{"compound": "Ti3VMoC5", "space_group": "Cm, #8", "method": "optB88-vdW", "remark": "doubtful: it includes the strain energy of another functional's geometry", "formation energy referenced to the C2/m phases of Ti3V2C5 and Ti3Mo2C5 [meV/atom]": -3.458}